Simulation summary

HSE06 predicts that HgZn₃Te₄ in R3m has a calculated minimum direct energy gap of 1.226 eV.
WC predicts that PbZnSSe in P63mc (at 3 GPa) has a calculated minimum direct energy gap of 1.298 eV.
PBEsol predicts that zinc-blende BeS in F4̄3m (+3% biaxial strain in the (001) plane, other dimensions held) has a calculated minimum direct energy gap of 5.196 eV.
HSE06 predicts that Mg₂SeTe in I4̄2d (+2.4% biaxial strain in the (001) plane) has a calculated minimum direct energy gap of 3.059 eV.
HISS+SOC gives PtS in P42/m a calculated minimum direct energy gap of 1.909 eV. In experiments on PtS (P42/mmc), the band gap is 0.64 eV (thermal gap).
HSE12+SOC predicts that GaSeF in R3m (at 6 GPa) has a calculated minimum direct energy gap of 4.044 eV.
HSE06 predicts that In₂AlN₃ in I4̄m2 (-0.75% biaxial strain in the (001) plane) has a calculated minimum direct energy gap of 1.551 eV.
HSE06 gives GaSb in R3̄m (-2% uniaxial strain along [0001]) a calculated minimum direct energy gap of 0.908 eV. In experiments on unstrained GaSb (sphalerite, F-43m), the band gap is 0.72 eV (at Γ).